Simulation summary

LC-ωPBE-D3(BJ)/SMD//B3LYP-D4 run on aqueous cleavage of the Si-O bond of Si(OPO(OH)2)(OSiH3)2-OSiH3 (a cluster model of SiO2) by F⁻, 3 further explicit waters, etchant at 1 mol/L, associative path (remark: this method missed its lab check) finished: Gibbs free energy of association of the separated reactants into the reactant complex at 25 °C = -16.6 kJ/mol, free energy of TS1 (Si–F formation with H transfer) relative to the isolated reactants at 25 °C = 10.2 kJ/mol, ΔG of the adduct intermediate with respect to the separate reactants at 25 °C = -15.0 kJ/mol, Gibbs free energy ΔG at 25 °C of the second transition state, in which the Si–O bond breaks and H is transferred, referenced to infinitely separated reactants = 3.9 kJ/mol, Gibbs free energy change from the separated reactants to the product complex at 25 °C = -8.2 kJ/mol
optB88-vdW//rev-vdW-DF2 run on CCCC* + C2* formation from open-chain C6* on Mo3Si(110) with Si termination, chain-C6: a chain of bare carbon atoms (remark: not checked against measurements) finished: reaction energy for separately adsorbed reactants and products = 0.08 eV
RPBE on r2SCAN geometries run on cubic TaC [Fm-3m], vacancy-mediated Mo diffusion, on Ta's site, paired with a vacancy of Ta, rich limits set by the pure elements or spontaneous vacancies, ignoring other compounds (remark: the same calculation in r2SCAN missed its lab check; a lower path may be missing; diffusion in real samples may be far faster) finished: Ta-rich activation energy for diffusion via equilibrium vacancies = 7.21 eV, C-rich activation energy for diffusion via equilibrium vacancies = 6.80 eV
r2SCAN+rVV10 run on free-standing (010) slab of monoclinic (P21/c) HfO2 with 6 cation layers, with 2 HF taken up on each face per 26 Å² cell (remark: not checked against measurements) finished: ⟨d_M–OH⟩ for surface μ_2-OH = 2.10 Å, Bader group charge averaged over surface OH species with 2-fold cation coordination = -0.63 e
r2SCAN run on monoclinic Ga2O3, Sb replacing Ga (Sb_{Ga}), in its lowest form at each charge (remark: not checked against measurements) finished: P_min (q = 0), lowest principal value of the elastic dipole tensor P_ij (P > 0 for expansion) = 15.3 eV, P_2 (q = 0), elastic dipole tensor eigenvalue with P_1 ≤ P_2 ≤ P_3 (positive for expansion) = 16.8 eV, P_1 in the 0 charge state (elastic dipole principal values ordered P_1 ≥ P_2 ≥ P_3, positive for dilatation of the crystal) = 19.4 eV
CCSD(T)//ωB97X-D3(BJ) run on gaseous AlO2, name: aluminium dioxide (remark: not checked against measurements) finished: vertical ionisation energy (VIE) = 10.51 eV, electron affinity at the fixed neutral geometry = 4.10 eV, adiabatic EA = 4.24 eV, first VDE of the corresponding monoanion = 4.35 eV
ωB97M-V//ωB97X-D3(BJ) run on gas-phase dissociation NiF(dmap)⁻ → Ni(dmap)⁻ + F, dmap: 1-dimethylamino-2-propoxo (remark: not checked against measurements; a ground state's spin is unsure) finished: dissociation energy (T = 0 K) = 5.83 eV
TASK on r2SCAN geometries run on F-43m SiGe host with indium incorporated at 0.926% of the germanium lattice positions (2.2×10²⁰ cm⁻³), ordered alloy, periodic array of neutral dopants, at the undoped r2SCAN lattice, no spin-orbit coupling (remark: not checked against measurements) finished: VBM shift upon doping, with host-core alignment = 0.069 eV, unfolded weight at the valence band edge E_v = 93 %, In contribution to the valence band maximum = 2.7 %, energy shift of the bottom of the conduction band on doping, with the cores of the host atoms lined up = 0.017 eV, CBM spectral weight = 99 %, indium character of the conduction band edge = 0.3 %